Q: What does DFT-PBE give for Si$_{2}$P$_{2}$O in Cmc2$_{1}$, orthorhombic (ε$_{biax}$ = +2% in the (001) plane)?
A: The direction-averaged hole mass m$_{h}$ (harmonic mean) is 0.963 m₀, the E(ε) − E(0) is 5.419 meV/atom and the mean biaxial stress (tension positive) is 2.264 GPa.

Q: What does DFT-PBEsol give for InAl3Sb2As2 in Amm2 (remark: doubtful: the gap is so narrow that the bands may be inverted)?
A: The direction-averaged hole mass m$_{h}$ (harmonic mean) is 0.106 m₀.

Task: estimate the DFT-PBEsol result for RbAgO in I4/mmm, tetragonal (ε$_{biax}$ = -1% in the (100) plane) (remark: doubtful).
Answer: direction-averaged hole mass m$_{h}$ (harmonic mean) 3.570 m₀

Task: estimate the DFT-PBE result for Sc$_{2}$InGaO$_{6}$ in P$\bar{3}$m1, trigonal (under uniaxial strain of +3% in the [11$\bar{2}$0] direction).
Answer: direction-averaged hole mass m$_{h}$ (harmonic mean) 0.683 m₀, E(ε) − E(0) 1.867 meV/atom and applied uniaxial stress (σ > 0 for tension) 1.596 GPa

Q: What does DFT-PBEsol give for Cr$_{2}$AlSbSe$_{6}$ in R3, rhombohedral?
A: The direction-averaged hole mass m$_{h}$ (harmonic mean) is 1.532 m₀ and the largest local magnetic moment (spin contribution) is 2.901 μB.

Q: What does DFT-r2SCAN give for In$_{4}$GaScN$_{6}$ in Cm, monoclinic?
A: The direction-averaged hole mass m$_{h}$ (harmonic mean) is 0.470 m₀.

Task: estimate the DFT-PBE result for Pb$_{2}$SbNbO$_{6}$ in Amm2, orthorhombic ((001) plane strained biaxially by +2.4%, remaining dimensions unchanged) (remark: doubtful).
Answer: direction-averaged hole mass m$_{h}$ (harmonic mean) 1.029 m₀

Q: What does DFT (LDA) give for Pb2TiSnO6 in Pmm2 (+0.75% biaxial strain in the (001) plane)?
A: The direction-averaged hole mass m$_{h}$ (harmonic mean) is 0.549 m₀, the E(ε) − E(0) is 0.935 meV/atom and the mean biaxial stress (tension positive) is 1.603 GPa.

Q: What does DFT-PBEsol give for Na$_{2}$Be$_{3}$S$_{4}$ in P$\bar{6}$m2, hexagonal (ε$_{biax}$ = -1.2% in the (0001) plane) (remark: doubtful)?
A: The direction-averaged hole mass m$_{h}$ (harmonic mean) is 0.693 m₀.

Task: estimate the DFT-r2SCAN result for BaPbZr2O6 in Pmm2 (remark: doubtful).
Answer: direction-averaged hole mass m$_{h}$ (harmonic mean) 1.738 m₀

Q: What does revPBE give for MgZn$_{2}$O$_{3}$ in Cm, monoclinic?
A: The direction-averaged hole mass m$_{h}$ (harmonic mean) is 0.727 m₀.

Task: estimate the DFT-PBEsol result for AuScO2 in P63/mmc (+3% biaxial strain in the (0001) plane).
Answer: direction-averaged hole mass m$_{h}$ (harmonic mean) 0.702 m₀, E(ε) − E(0) 14.80 meV/atom and mean biaxial stress (tension positive) 5.747 GPa

Task: estimate the DFT-PBE result for SrCaTi$_{2}$O$_{6}$ in P4/mmm, tetragonal (lattice parameters set to SrCaZr$_{2}$O$_{6}$ values) (remark: doubtful).
Answer: direction-averaged hole mass m$_{h}$ (harmonic mean) 1.362 m₀

Q: What does DFT-PBE give for Cs$_{4}$RhAgC$_{4}$ in P$\bar{3}$m1, trigonal?
A: The direction-averaged hole mass m$_{h}$ (harmonic mean) is 4.572 m₀.

Q: What does DFT-PBE give for Zn$_{4}$GeSiO$_{8}$ in P3m1, trigonal?
A: The direction-averaged hole mass m$_{h}$ (harmonic mean) is 1.396 m₀.

Q: What does GLLB-SC give for Ba$_{2}$SnTiO$_{6}$ in P4mm, tetragonal (shear strain of +1.5% between the [001] and [100] directions) (remark: doubtful)?
A: The direction-averaged hole mass m$_{h}$ (harmonic mean) is 1.347 m₀.

Task: estimate the GFN1-xTB (tight binding) result for WMoS$_{3}$Se in Cm, monoclinic (remark: doubtful).
Answer: direction-averaged hole mass m$_{h}$ (harmonic mean) 1.500 m₀

Q: What does DFT-PBEsol give for ordered Ge$_{0.25}$Si$_{0.75}$O$_{2}$ in P2/m, monoclinic ((001) plane strained biaxially by +3%, remaining dimensions unchanged)?
A: The direction-averaged hole mass m$_{h}$ (harmonic mean) is 1.296 m₀, the E(ε) − E(0) is 29.64 meV/atom and the mean biaxial stress (tension positive) is 18.68 GPa.

Task: estimate the PBE+D3(BJ) result for GaTaCl$_{8}$ in P2, monoclinic (remark: doubtful).
Answer: direction-averaged hole mass m$_{h}$ (harmonic mean) 4.006 m₀

Q: What does DFT (LDA) give for ScGaO$_{3}$ in R32, rhombohedral (remark: doubtful)?
A: The direction-averaged hole mass m$_{h}$ (harmonic mean) is 1.387 m₀.

Task: estimate the DFT-r2SCAN result for Cd$_{2}$Zn$_{3}$S$_{4}$Se in R3m, rhombohedral (0.5 GPa).
Answer: direction-averaged hole mass m$_{h}$ (harmonic mean) 0.371 m₀

Q: What does revPBE+D3 give for MgCd$_{3}$Zn$_{3}$O$_{7}$ in Cm, monoclinic (under uniaxial strain of -1.6% in the [001] direction) (remark: doubtful)?
A: The direction-averaged hole mass m$_{h}$ (harmonic mean) is 0.384 m₀.

Task: estimate the DFT-PBE result for β-quartz SiO$_{2}$ (under uniaxial strain of -4.5% in the [1$\bar{1}$00] direction).
Answer: direction-averaged hole mass m$_{h}$ (harmonic mean) 2.308 m₀

Q: What does DFT-PBEsol give for CsLaAsCl in R3m, rhombohedral (remark: doubtful)?
A: The direction-averaged hole mass m$_{h}$ (harmonic mean) is 1.985 m₀.